With r²SCAN, we obtain for CsV3O6(SeO3)2 [No. 173] an electron eff. mass (ab plane) of 7.0 m₀ and an effective mass of electrons along the crystallographic c axis of 26 m₀.
Calculations on Ca2AuN [No. 166] with r²SCAN yield an electron eff. mass (ab plane) of 0.14 m₀ and an effective mass of electrons along the crystallographic c axis of 0.57 m₀.
Calculations on Cu15Nb2V3Se20 [No. 111] with r²SCAN yield an electron eff. mass (ab plane) of 1.8 m₀.
Calculations on CuIrSiS4 [No. 74] with r²SCAN yield an effective mass of electrons along the crystallographic c axis of 0.42 m₀, a me* along a of 0.46 m₀ and a me* along b of 0.66 m₀.
Calculations on C16H26O2S2 [No. 2] with r²SCAN+rVV10 yield an effective electron mass at 6° to the b* axis of 1.9 m₀, an effective electron mass at 5° to the a direction of 2.3 m₀ and an effective mass of electrons at an angle of 4° to the normal of the ab plane of 45 m₀.
With r²SCAN+rVV10, we obtain for Tl2TeI2Br4 [No. 87] an electron eff. mass (ab plane) of 0.93 m₀ and an effective mass of electrons along the crystallographic c axis of 0.39 m₀.
With r²SCAN+U, we obtain for Na3VSiO4(BO3) [No. 11] a me* along b of 4.2 m₀.
Calculations on K3NbS4 [No. 62] with r²SCAN+rVV10 yield a me* along a of 1.8 m₀, an effective mass of electrons along the crystallographic c axis of 2.6 m₀ and a me* along b of 3.6 m₀.